Simulation summary

Formula & Symmetry & Functional & C44 [GPa] & C55 [GPa] & C66 [GPa] & C15 [GPa] & C25 [GPa] & C35 [GPa] \\
\hline
Ba1 Mg1 O7 Si2 Sr1 & P21, No. 4 & r²SCAN & 55.3 & 46.0 & 42.1 & -2.4 & 1.6 & -2.9 \\